| Crystal | Space group | Method | Reflectivity for light of wavelength 450 nm [%] | Reflectivity for light of wavelength 550 nm [%] | Reflectivity for light of wavelength 633 nm [%] | Reflectivity for light of wavelength 650 nm [%] |
|---|---|---|---|---|---|---|
| Ca₃CuIn₃Sn₂ | P-62m, No. 189 | r²SCAN | 53 | 58 | 65 | 65 |
| Mg4Ru | I4/m | r²SCAN | 61 | 47 | 46 | 46 |
| Pt₄B | R-3m, No. 166 | r²SCAN | 55 | 57 | 68 | 70 |
| La8RuIn2 | C2/m | r²SCAN | 61 | 60 | 60 | 60 |
| HfNiCuAl | P-3m1 | r²SCAN | 47 | 48 | 44 | 44 |
| La₄IrAg₃ | P4/mmm, No. 123 | r²SCAN | 47 | 51 | 43 | 43 |
| SrY2Au2 | P4/mbm | r²SCAN | 51 | 58 | 62 | 63 |
| Sc₄CTe₂S | P2/m, No. 10 | r²SCAN | 33 | 31 | 31 | 31 |
| Sc2Ni6C | P4/mmm | r²SCAN | 46 | 54 | 59 | 60 |
| NiCu₃Al₆ | P3m1, No. 156 | r²SCAN | 57 | 54 | 53 | 52 |
| MgIn₅ | C2/m, No. 12 | r²SCAN | 90 | 90 | 90 | 90 |
| Ge₂AsTe₄ | C2/m, No. 12 | r2SCAN+rVV10 | 61 | 63 | 62 | 61 |